TPSS run on Si [Ia-3], +3% uniaxial strain along [001] finished: strain-induced change in total energy = 8.456 meV per atom, uniaxial stress (+ tensile, − compressive) = 4.958 GPa
TM run on GaAl₄AsSb₄ [R3m], under biaxial strain of +3% in the (0001) plane, other dimensions fixed finished: strain-induced change in total energy = 20.38 meV per atom, mean biaxial stress (tension positive) = 3.705 GPa
r2SCAN run on Mg3ZnO4 [R-3m], +1.6% uniaxial strain along [1-100], other dimensions held finished: strain-induced change in total energy = 2.344 meV per atom, uniaxial stress (+ tensile, − compressive) = 5.275 GPa
AM05 run on wurtzite AlAs [P6₃mc], +1.2% axial strain in the [0001] direction finished: strain-induced change in total energy = 1.317 meV per atom, uniaxial stress (+ tensile, − compressive) = 1.558 GPa
GFN1-xTB (tight binding) run on NiSi₂ [Fm-3m], under biaxial strain of +2% in the (001) plane finished: strain-induced change in total energy = 0.028 meV per atom, mean biaxial stress (tension positive) = 0.397 GPa
PBEsol run on Hf2N2S [Immm], -2.4% uniaxial strain along [010] (remark: doubtful) finished: strain-induced change in total energy = 7.211 meV per atom
LDA run on CsRbHCl [R3m], under biaxial strain of +1.6% in the (0001) plane finished: strain-induced change in total energy = 1.055 meV per atom, mean biaxial stress (tension positive) = 0.319 GPa
EAM (force field) run on TaPd [P4/nmm], under biaxial strain of -1.5% in the (001) plane (remark: doubtful: it relaxed to a cell whose proportions differ from the given one's by over 8%) finished: strain-induced change in total energy = 1.990 meV per atom, mean biaxial stress (tension positive) = -1.202 GPa
vdW-DF2 run on ordered AlP₀.₅Sb₀.₅ [R3m], +2.25% axial strain in the [0001] direction finished: strain-induced change in total energy = 4.359 meV per atom, uniaxial stress (+ tensile, − compressive) = 2.366 GPa
LDA run on Cd2HgSeTe2 [Cm], +2.25% shear strain between [001] and [010] finished: strain-induced change in total energy = 1.028 meV per atom, shear component of the stress tensor = 0.477 GPa
Buckingham (force field) run on brookite TiO₂, +1.6% axial strain in the [001] direction finished: strain-induced change in total energy = 1.687 meV per atom, uniaxial stress (+ tensile, − compressive) = 3.212 GPa
r2SCAN run on monoclinic HfO₂ [P2₁/c], uniaxial ε_[100] = -3.6%, ε⊥ = 0 finished: strain-induced change in total energy = 16.67 meV per atom, uniaxial stress (+ tensile, − compressive) = -12.49 GPa
LDA run on Ti₆Nb₄CoPd [I4/mmm], under biaxial strain of +1.5% in the (110) plane (remark: doubtful) finished: strain-induced change in total energy = 2.850 meV per atom
PET-OMAD-S (machine-learned potential) run on ordered Ge₀.₇₅Si₀.₂₅ [P-4m2], +1.5% axial strain in the [001] direction finished: strain-induced change in total energy = 1.162 meV per atom, uniaxial stress (+ tensile, − compressive) = 1.198 GPa
PBEsol+D3(BJ) run on AlBP2 [P3m1], -2% uniaxial strain along [11-20] finished: strain-induced change in total energy = 3.956 meV per atom, uniaxial stress (+ tensile, − compressive) = -3.895 GPa
r2SCAN+D3(BJ)-ATM run on chalcopyrite ZnSiP₂ [I-42d], -3% axial strain in the [110] direction finished: strain-induced change in total energy = 8.461 meV per atom, uniaxial stress (+ tensile, − compressive) = -4.894 GPa
PET-OMAD-S+D3(BJ) (machine-learned potential) run on In₂GaTeSe₂ [P3m1], uniaxial ε_[11-20] = +1.6%, ε⊥ = 0 finished: strain-induced change in total energy = 1.369 meV per atom, uniaxial stress (+ tensile, − compressive) = 1.025 GPa
PET-MAD-S 1.6 (machine-learned potential) run on B2PSb [P-4m2], +2.25% shear strain between [110] and [001] finished: strain-induced change in total energy = 3.149 meV per atom, shear component of the stress tensor = 3.017 GPa
PET-OMat-S (machine-learned potential) run on cubic VFeSb, +1% axial strain in the [001] direction finished: strain-induced change in total energy = 1.141 meV per atom, uniaxial stress (+ tensile, − compressive) = 2.301 GPa
r2SCAN+rVV10 run on La₃CuSnSe₇ [P6₃], -1.5% axial strain in the [11-20] direction finished: strain-induced change in total energy = 1.314 meV per atom, uniaxial stress (+ tensile, − compressive) = -1.028 GPa
PBEsol+D3 run on Cs₂SrCdCl₆ [Fm-3m], under biaxial strain of -0.8% in the (110) plane finished: strain-induced change in total energy = 0.679 meV per atom, mean biaxial stress (tension positive) = -0.456 GPa
PET-OMat-S (machine-learned potential) run on LiY₂AuO₂Te₂ [P-4m2], +0.8% axial strain in the [100] direction finished: strain-induced change in total energy = 0.382 meV per atom, uniaxial stress (+ tensile, − compressive) = 0.755 GPa
PBEsol run on B₃N₂As [I-4m2], +0.75% axial strain in the [110] direction finished: strain-induced change in total energy = 0.583 meV per atom, uniaxial stress (+ tensile, − compressive) = 3.275 GPa
PBEsol run on antifluorite Li₂Te, under biaxial strain of -1% in the (001) plane finished: strain-induced change in total energy = 0.749 meV per atom, mean biaxial stress (tension positive) = -0.543 GPa